Computed values

tetragonal InGa2Al2P5 (#119) by r2SCAN meta-GGA (remark: without LO-TO splitting) → ω_max(Γ) 455 1/cm
tetragonal Sc2Sn (#139) by HISS (remark: without LO-TO splitting) → ω_max(Γ) 227 1/cm
trigonal CsInCdBr6 (#149) by MACE-MPA-0 (machine-learned potential) (remark: without LO-TO splitting) → ω_max(Γ) 178 1/cm
hexagonal Ni3In2Bi (#191) by SevenNet-0 (machine-learned potential) (remark: without LO-TO splitting) → ω_max(Γ) 217 1/cm